First-principles data

Task: estimate the r2SCAN meta-GGA result for SrRuP (P4/nmm) (spin polarisation off).
Answer: crystallographic density D$_x$ 4.97 g/cm³, cohesive energy 4.78 eV/atom and total density of states (TDOS) at E$_F$ 0.54 per eV per atom